1. NbSi2 (No. 180), added Ge atom, having replaced one Si by kick-out, that Si pushed off its site: r2SCAN magnetic moment of Ge 0 μB, relaxation volume 19.8 Å³, shortest Ge-Si distance 2.48 Å, shortest Ge-Nb distance 2.61 Å